Computed values

- MnMg3Li2O6 in No. 12: hybrid DFT (HSE06) magnitude of the largest Mn magnetic moment within atomic spheres 2.70 Bohr magnetons
- TaRuS4 in Pmn21: hybrid DFT (HSE06) magnitude of the largest Ru magnetic moment within atomic spheres 0.66 Bohr magnetons
- CoAg2F6 in No. 14: hybrid DFT (HSE06) magnitude of the largest Co magnetic moment within atomic spheres 3.13 Bohr magnetons, magnitude of the largest Ag magnetic moment within atomic spheres 0.34 Bohr magnetons, magnitude of the largest F magnetic moment within atomic spheres 0.17 Bohr magnetons
- SnMnMg2O6 in No. 146: hybrid DFT (HSE06) magnitude of the largest Mn magnetic moment within atomic spheres 2.68 Bohr magnetons